DFT-LDA run on AgCuSc2Se4 in Cm, No. 8 (remark: doubtful: it includes the strain energy of another functional's geometry) finished: energy of mixing from ScCuSe2 and ScAgSe2 in the C2/m structure = 24.22 meV/atom